r2SCAN+U on a learned potential's paths run on PdFe2MgO6 (No. 146), vacancy-mediated O self-diffusion, ion charge: -2, path: the easiest that leads in all three directions finished: migration barrier in all three directions = 1.39 eV
hybrid DFT (HSE06) run on Pd2S3 (Cmcm) finished: calculated layer band gap = 1.40 eV
PBE0 run on corundum (alumina), C_Al–Zr_Al pair (remark: C_Al–Zr_Al(-4) has rearranged away from the named sites; the host may rearrange around C_Al–Zr_Al(-4); the host may rearrange around C_Al(-3)) finished: binding energy (positive if they attract) (C_Al(-3) + Zr_Al(-1) → C_Al–Zr_Al(-4)) = 4.12 eV
DFT (r2SCAN) run on Zr3C (No. 166), (0001) slab, outermost layer Zr, subsurface Zr and C finished: work function = 4.15 eV